Calculated properties

Q: What does r2SCAN give for CoPtSi4Y2 in Amm2, #38?
A: The mean imaginary dielectric constant ε₂ due to interband transitions at wavelengths of 800 to 2500 nm is 26.

Task: estimate the r2SCAN result for Sr3Pt4Ge2 in C2/m.
Answer: mean imaginary dielectric constant ε₂ due to interband transitions at wavelengths of 800 to 2500 nm 26

Q: What does r2SCAN give for YIr2AlB in Cmcm?
A: The mean imaginary dielectric constant ε₂ due to interband transitions at wavelengths of 800 to 2500 nm is 30.

Task: estimate the r2SCAN+rVV10 result for Ga3STe4Y8 in R-3m, #166.
Answer: mean imaginary dielectric constant ε₂ due to interband transitions at wavelengths of 800 to 2500 nm 22

Q: What does r2SCAN give for YFeNiP2 in I-4m2?
A: The mean imaginary dielectric constant ε₂ due to interband transitions at wavelengths of 800 to 2500 nm is 24.

Task: estimate the r2SCAN+rVV10 result for Y4C2Se in R-3m.
Answer: mean imaginary dielectric constant ε₂ due to interband transitions at wavelengths of 800 to 2500 nm 9.2

Task: estimate the r2SCAN result for Ga2InSr2 in C2/m, #12.
Answer: mean imaginary dielectric constant ε₂ due to interband transitions at wavelengths of 800 to 2500 nm 21

Q: What does r2SCAN give for AgAu4 in I4/m, #87?
A: The mean imaginary dielectric constant ε₂ due to interband transitions at wavelengths of 800 to 2500 nm is 17.